DFT results

indium monoantimonide (InSb) (P2_1/m); LDA; avg. Fermi velocity vF 9.814 10⁵ m/s
NiAs-type scandium monotelluride; LDA (remark: doubtful); avg. Fermi velocity vF 3.177 10⁵ m/s
Ag2SbTe (P-6m2); r2SCAN+SOC (remark: doubtful); avg. Fermi velocity vF 7.318 10⁵ m/s
YZrInGa (P4mm), on the lattice of ScZrInGa; optB88-vdW (remark: doubtful); avg. Fermi velocity vF 2.999 10⁵ m/s
CuNiSr2 (R3m); SCAN+rVV10 (remark: doubtful); avg. Fermi velocity vF 4.002 10⁵ m/s
Ge3C (R3m), -1.5% uniaxial strain along [11-20]; PBEsol; avg. Fermi velocity vF 4.285 10⁵ m/s; directionally averaged bare plasma frequency 2.796 eV; mean ρ0 × λ over crystal directions 36.29 10⁻¹⁶ Ω m²; E(ε) − E(0) 1.350 meV atom⁻¹; axial stress under uniaxial loading (tensile positive) -1.683 GPa
ZrLu3 (Pm-3m); HSE06 (remark: doubtful); avg. Fermi velocity vF 2.142 10⁵ m/s
Ga2ZrSi (P4/mmm), at the lattice parameters of ZrGa2Al; MS-B86bl (remark: doubtful); avg. Fermi velocity vF 6.287 10⁵ m/s
Cu2Nb (I4/mmm); r²SCAN (remark: doubtful); avg. Fermi velocity vF 5.191 10⁵ m/s
ZnCaGe2 (R-3m); PBEsol (remark: doubtful); avg. Fermi velocity vF 5.702 10⁵ m/s
AlCuSr2 (R3m); PBEsol (remark: doubtful); avg. Fermi velocity vF 2.874 10⁵ m/s
NiSn (P63/mmc), on the lattice of IrSn; SCAN (remark: doubtful); avg. Fermi velocity vF 6.228 10⁵ m/s
PtRuSc2 (P4/mmm); r²SCAN (remark: doubtful); avg. Fermi velocity vF 5.521 10⁵ m/s
NbZn (P21/m); PBEsol (remark: doubtful); avg. Fermi velocity vF 3.239 10⁵ m/s
Au2RhSc (P4/mmm); optB88-vdW (remark: doubtful); avg. Fermi velocity vF 4.311 10⁵ m/s
ZnAgCd2 (P4mm), at the lattice parameters of Au2AgZn; HSE06 (remark: doubtful); avg. Fermi velocity vF 15.74 10⁵ m/s
ZnZrSb2 (Amm2), at the lattice parameters of ZrAlSb2; LDA (remark: doubtful); avg. Fermi velocity vF 4.910 10⁵ m/s
LaYCu2 (Fm-3m); HSE06 (remark: doubtful); avg. Fermi velocity vF 4.553 10⁵ m/s
platinum diantimonide (PtSb2) (Fm-3m); rMS-RPBEl (remark: doubtful); avg. Fermi velocity vF 6.676 10⁵ m/s
MgY2Cu (P4mm), on the lattice of MgY2Ag; PBEsol (remark: doubtful: the cells may be in different spin or electronic states, so their differences needn't come from the stated change); avg. Fermi velocity vF 2.849 10⁵ m/s; in-plane Drude plasma frequency 3.905 eV
CuIrBa2 (R3m), under 0.5 GPa; r2SCAN+D3(BJ) (remark: doubtful); avg. Fermi velocity vF 2.864 10⁵ m/s
Zr2NiIn (P4/mmm); mBEEF; avg. Fermi velocity vF 3.122 10⁵ m/s
Zn2CdMg (Cmmm); r2SCAN+D4 (remark: doubtful); avg. Fermi velocity vF 11.74 10⁵ m/s
AlZr2Sc (P4/mmm); r²SCAN (remark: doubtful); avg. Fermi velocity vF 2.458 10⁵ m/s
TaHf2N (Cmmm), at the lattice parameters of Hf2ZrN; HISS (remark: doubtful); avg. Fermi velocity vF 5.029 10⁵ m/s
ZrTi2C (C2/m); r²SCAN (remark: doubtful); avg. Fermi velocity vF 2.321 10⁵ m/s
CeAu2Al (Fm-3m); PBEsol (remark: doubtful); avg. Fermi velocity vF 2.456 10⁵ m/s; spin polarisation of the electronic states near the Fermi level 24.11 %
WMoIrAl (Pmmm); rev-vdW-DF2 (remark: doubtful); avg. Fermi velocity vF 3.726 10⁵ m/s
YCuP2 (I-4m2); HSE06 (remark: doubtful); avg. Fermi velocity vF 6.095 10⁵ m/s
W2CrFe (Fm-3m); WC (remark: doubtful); avg. Fermi velocity vF 2.323 10⁵ m/s
Bi2AsN (P4/mmm); HSE06 (remark: doubtful); avg. Fermi velocity vF 5.271 10⁵ m/s
AuCaB (P-6m2); HSE06 (remark: doubtful); avg. Fermi velocity vF 6.747 10⁵ m/s